Simulation summary

formula	space group	case	theory	refractive index at 1000 nm (for photon energies below the direct gap)	double refraction at 1000 nm (if that is longer than the direct-gap wavelength)
tungsten nitride WN2	P6_422, No. 181	gap: own, wavelength: 1000, thickness: 500	r²SCAN with independent particles and r²SCANh's gap, at 1000 nm	3.02	0.164